DFT results

Al- and F-doped o-Hf0.5Zr0.5O2 (Pca2₁), Al on 12.5% of cation sites and F on 6.25% of anion sites, zero stress, single Hf14Zr14Al4O60F4 SQS, single domain, axis 1 ∥ long axis, axis 3 ∥ P (fluorite reference)
functional: r2SCAN+rVV10
remark: not checked against measurements; a more distorted form of the stress-free polar phase is lower
elastic tensor component C44: 80 GPa
elastic tensor component C55: 51 GPa
elastic tensor component C66: 95 GPa